Calculated properties

NbNi2Si2 (space group I4/mmm) was studied in PBE, from the Fermi surface, where its mean plasma frequency equals 3.55 eV.
Within r2SCAN meta-GGA, Co<sub>3</sub>Cu<sub>2</sub>Be<sub>2</sub>Al<sub>2</sub> (space group No. 139) is found to have a density of 6.71 g/cm³, a cohesive energy of 4.39 eV/atom and a states at Fermi level of 0.18 per eV per atom.